First-principles data

Formula	Symmetry	System	Functional	Remark	Result
gas-phase reaction Al(iBu)3 + H2O → Al(iBu)2(OH) + isobutane	-	-	r²SCAN-D4//PBE0-D3(BJ)	not checked against measurements; the reactants first form a complex; the barrier from the reactants' complex may be much higher	one-step barrier height in enthalpy at 298 K with respect to the free reactants -28.8 kJ/mol
isolated neutral Si–Ag diatomic system	-	lowest electronic state found, relative to the separate atoms	scalar-relativistic r²SCAN	not checked against measurements	interaction energy ΔE<sub>int</sub> at 0.2 Å 11685.9 eV; interaction energy ΔE<sub>int</sub> at 0.25 Å 7176.1 eV; interaction energy ΔE<sub>int</sub> at 0.3 Å 4746.4 eV; interaction energy ΔE<sub>int</sub> at 0.35 Å 3308.2 eV; interaction energy ΔE<sub>int</sub> at 0.4 Å 2337.6 eV; interaction energy ΔE<sub>int</sub> at 0.45 Å 1673.5 eV
(100)-oriented Si slab with a 2×1 reconstruction and every dimer atom singly terminated by F	-	recoil ejection of F from the surface, kick 50° from the outward normal at a random open azimuth to the F atom, which has 1 F-Si bond to the surface and is outermost, 1.18 nm² cell at 0 K, one trajectory after a recoil of 9.212 eV	r²SCAN molecular dynamics	-	restoring force F acting on the recoiling F atom at 9.76 fs 3.66 eV/Å; restoring force F acting on the recoiling F atom at 22.88 fs 1.97 eV/Å; restoring force F acting on the recoiling F atom at 44.21 fs -0.31 eV/Å; restoring force F acting on the recoiling F atom at 64.37 fs 0.02 eV/Å; restoring force F acting on the recoiling F atom at 83.08 fs 0.13 eV/Å
amorphous Al2O3 with 7.2 OH per nm²	-	reaction O-H* + MoO2Br2 → O-MoO2Br* + HBr at a full inhibitor layer of acetic acid (bound by AcOH + OH* → C2H3O2* + H2O; 5.4 per nm²), 1.11 nm² cell, gas at 10 Pa	transition-state theory on HSE06-D3(BJ)//r²SCAN+rVV10	not checked against measurements; one patch of a glass that a learned potential made; the reference layer relaxed to a lower form; the slab has a lower form; with estimated vibrations	log10 of the site-normalised net rate (s⁻¹) at 250 °C, parallel reactions not considered -8.4; log10 of the site-normalised net rate (s⁻¹) at 400 °C, parallel reactions not considered -6.6; log10 of the site-normalised net rate (s⁻¹) at 550 °C, parallel reactions not considered -5.5
Cl solute atom at the [001] symmetric tilt Σ5 (210) grain boundary in face-centred cubic Rh	-	one solute atom per 0.81 nm²	DFT (r2SCAN)	not checked against measurements; the host has moments that may be an artifact	FS segregation energy with the solute staying at the site exposed by cleavage, substitutional site in bulk Rh as zero (negative = bound) -5.03 eV
gaseous SiMe(CF3)⁻	-	doublet, anion of: methyl(trifluoromethyl)silicon	ωB97X-D3(BJ)	-	distance from the Si centre to the nearest ligand C atom 1.950 angstrom; longest Si–C distance from the central atom to a ligand 1.993 angstrom; θ(C–Si–C) 93 deg
bare Ru(0001)	-	reaction [CH3O3S]* + Hf(NMe2)4 → NMe2* + [CH3O3S]Hf(NMe2)3* (Hf(NMe2)4 = tetrakis(dimethylamido)hafnium) at a full inhibitor layer of methanesulfonic acid (bound by MeSO3H → CH3SO3* + ½ H2; 5.7 per nm²), less one molecule per cell,, 1.57 nm² cell	rev-vdW-DF2//r²SCAN+rVV10	not checked against measurements; a chelated product may be lower	reaction energy with the products still adsorbed, referenced to the separated reactants -1.13 eV
a free-standing (100) film of 6 cation layers cut from polar orthorhombic (Pca21) Hf0.5Zr0.5O2	-	polar axis c, Hf and Zr in alternate planes, 1×2 cell, bare, doped with 1 Ti for Hf per 51 Å² cell, dopants in the outermost cation layer at the face with the lower vacuum level before doping	r²SCAN on r²SCAN+rVV10 geometries	not checked against measurements	E<sub>sol</sub> vs. TiO<sub>2</sub> (rutile, consumed) and HfO<sub>2</sub> (monoclinic, released) -0.647 eV per Ti; vacuum-level step of the doped film minus that of the undoped film (each as the originally higher-level face minus the other) -0.85 eV
indium gallium zinc oxide InGaZnO<sub>4</sub>	P2/m	Au on the Ga site (AuGa), with its cations ordered, net spin 0 μB at charge 0 and 1 μB at charge -1	HSE06 + one-dimensional multiphonon theory	other routes probably dominate; such values missed their lab check badly, and real capture can be far faster	direct multiphonon hole capture cross-section at 300 K, charge state -1 3.7e-21 cm²; direct multiphonon hole capture cross-section at 150 K, charge state -1 2.6e-22 cm²; direct multiphonon hole capture cross-section at 450 K, charge state -1 4.1e-20 cm²; C<sub>p</sub> (300 K, direct multiphonon capture, defect charge q = -1 before capture) 3e-14 cm³/s; activation energy of the hole capture cross section near 300 K for charge state -1 0.14 eV
amorphous In-Ga-Zn oxide (In:Ga:Zn = 1:1:4)	-	Zn atom (bonded to 4 O; 2.55 Å from the defect) at an O vacancy holding two H (charge +2; as one H on metal and a hydroxyl; the missing O was bonded to 1 Ga and 2 Zn; nearest metals Ga at 1.8 Å, Zn at 1.9 Å, Zn at 2.9 Å, Ga at 3.3 Å and Zn at 3.4 Å)	DFT (r2SCAN)	such values missed their lab check; a learned potential made the glass; the sign means little, as η is near 1	C_Q(⁶⁷Zn) -17.5 MHz; η<sub>Q</sub> 0.91
the gas-phase dissociation Ta(NEt)I3 → Ta(NEt)I2 + I	-	-	PBE0-D3(BJ)//ωB97X-D3(BJ)	not checked against measurements	BDE(0 K) 3.53 eV
gaseous Mo(C2Me2)(CO)4⁻	-	doublet, anion of: (2-butyne)tetracarbonylmolybdenum	ωB97X-D3(BJ)	-	distance from the Mo centre to the nearest ligand C atom 1.997 angstrom; longest Mo–C distance from the central atom to a ligand 2.123 angstrom; smallest C–Mo–C bond angle 83 deg; maximum C-Mo-C angle 149 deg; smallest C-Mo-C2Me2 angle 105 degrees; largest C-Mo-C2Me2 angle 117 degrees
cyclic C(CH<sub>2</sub>CH<sub>3</sub>)(O)CHCHCHCH adsorbed on the Mo(110) surface	-	-	rev-vdW-DF2	-	net Bader charge of the adsorbate -1.52 e; ΔΦ (after minus before adsorption) at one adsorbate per 1.12 nm² -0.70 eV; top harmonic vibrational frequency of the adsorbed species 3060 1/cm
gaseous SnMeI⁺	-	doublet, cation of: iodo(methyl)tin	ωB97X-D3(BJ)	-	Sn-C internuclear distance 2.172 angstrom; Sn-I internuclear distance 2.566 angstrom; θ(C–Sn–I) 115 deg
rhombohedral Bi2Te3	R-3m	Cu on Bi's site	r²SCAN+rVV10 with HSE06 band edges	a further charge may be stable; this method missed its lab check	most positive thermodynamically stable charge state 0.00 e; lower limit of the stable charge states -2 e
gas-phase ion-pair formation e⁻ + Ir(Me-amd)(C2H4) → Ir(C2H4)⁺ + Me-amd⁻ + e⁻	-	Me-amd: N,N'-dimethylacetamidinato	B2GP-PLYP-D3(BJ)//ωB97X-D3(BJ)	not checked against measurements	thermodynamic threshold energy at 0 K 9.69 eV
gaseous (hexafluoroacetylacetonato)(vinyltrimethylsilane)copper (Cu(hfac)(vtms))	-	C atom (bonded to O and 2 C; one of 2 alike), isolated molecule	HSE06 ΔSCF on r²SCAN+rVV10 geometries	its lab check passed, but lacked some of these elements	C 1s core ionization energy (vacuum-level reference, calibrated using one measured peak) 293.55 eV; C 1s binding energy shift relative to C bonded to 4 H in gas-phase CH<sub>4</sub> 2.71 eV
CH<sub>3</sub>N(CH)CH<sub>3</sub> adspecies on the Al termination of Al<sub>3</sub>Ti(110)	-	-	optB88-vdW//rev-vdW-DF2	the same calculation in rev-vdW-DF2 missed its lab check	ΔE<sub>form</sub> with CH<sub>4</sub>, NH<sub>3</sub> and H<sub>2</sub> gases as the energy reference 2.72 eV
amorphous In-Zn oxide (In:Zn = 1:3)	-	Zn atom (neighbours O at 1.94, 1.98 and 2.01 Å; H at 1.64 Å; nearest metal Zn at 2.90 Å; 1.64 Å from the defect) at an O vacancy holding one H (charge +1; as H on metal; the missing O was bonded to 2 In and 1 Zn; nearest metals Zn at 1.8 Å, In at 2.1 Å, Zn at 2.7 Å, In at 2.7 Å and Zn at 2.9 Å)	HSE06 on r²SCAN geometries	such values missed their lab check; a learned potential made the glass; includes a lasting rearrangement of the glass; the sign means little, as η is near 1	C_Q(⁶⁷Zn) 13.6 MHz; η<sub>Q</sub> 0.94
quartz (SiO<sub>2</sub>)	P3<sub>2</sub>21	Cu in an interstitial position adjacent to C on the O site (Cu<sub>i</sub>–C<sub>O</sub>), charge 0, spin 1/2, about C1 symmetry, nucleus: O with 2 Si at 1.60 to 1.63 Å, 2.77 Å from the atom with the most spin	r²SCAN on HSE06 geometries	-	oxygen-17 quadrupole coupling constant (QCC) -4.78 MHz; net unpaired spin inside the atomic Voronoi polyhedron 0.026 electrons
Cu	Fm-3m	free-standing (111) slab, 1.86 nm thick,, 9 atomic layers, with 9 H atoms/nm² adsorbed in an ordered layer on the top face, 300 K, current along [10-1]	DFT (r2SCAN)	not checked against measurements	ballistic conductance per unit width at E − E<sub>F</sub> = -0.2 eV 19.7 G₀/nm; ballistic conductance per unit width at E − E<sub>F</sub> = -0.1 eV 19.4 G₀/nm; ballistic conductance per unit width at E − E<sub>F</sub> = +0.1 eV 18.8 G₀/nm; ballistic conductance per unit width at E − E<sub>F</sub> = +0.2 eV 19.2 G₀/nm
isolated neutral V–Br diatomic system	-	lowest electronic state found, spin-unrestricted	scalar-relativistic MP2	unlike r2SCAN's	net number of unpaired electrons at 1 Å 0.00; net number of unpaired electrons at 1.2 Å 2; net number of unpaired electrons at 1.3 Å 2; net number of unpaired electrons at 1.4 Å 2; net number of unpaired electrons at 1.5 Å 2
Al	Fm-3m	in compression along [110], other stresses relaxed	DFT (r2SCAN)	past the first instability in r2SCAN	strain energy at 25% compressive strain 1194.2 meV per atom
amorphous gallium zinc oxide with an atomic Ga:Zn ratio of 1:2	-	Ga atom (neighbours O at 1.81, 1.81 and 1.92 Å; nearest metal Zn at 2.55 Å; 3.02 Å from the defect) with the most spin in its sphere at an O vacancy holding one H (charge 0; as H on metal; the missing O was bonded to 2 Ga and 1 Zn; nearest metals Zn at 1.6 Å, Ga at 1.8 Å, Zn at 3.0 Å, Ga at 3.0 Å and Zn at 3.4 Å)	DFT (r2SCAN)	a learned potential made the glass; this form is never the stable one in HSE06	s-orbital spin population in the atom's PAW sphere 0.056 electrons; p spin population ρ<sub>p</sub> inside the atom's PAW sphere 0.097 electrons; spin-up minus spin-down d occupation in the atom's PAW sphere 0.019 electrons